First-principles data

* NaBeAs (P-6m2), on the lattice of NaBeP: HSE lowest optical phonon frequency at Γ (imaginary shown as negative) 141.4 cm^-1